Formula  Symmetry  System  Method  Result
IrCuGa2  P4/mmm  -  PET-OMAD-S (machine-learned potential)  minimum optical phonon frequency ω_min at the Γ point (imaginary modes negative) 96.43 1/cm
antifluorite K2O  -  -  DFT (PBEsol)  minimum optical phonon frequency ω_min at the Γ point (imaginary modes negative) 155.6 1/cm; average lattice thermal conductivity at room temperature 3.435 W/(m K); average lattice thermal conductivity of the isotopically pure crystal at room temperature 3.446 W/(m K)
AlBNAs  R3m  at 6 GPa  DFT (PBEsol)  minimum optical phonon frequency ω_min at the Γ point (imaginary modes negative) 147.2 1/cm
ordered Sc0.5Al0.5N  P-4m2  -2.4% biaxial strain in the (001) plane  DFT (PBE)  minimum optical phonon frequency ω_min at the Γ point (imaginary modes negative) 254.7 1/cm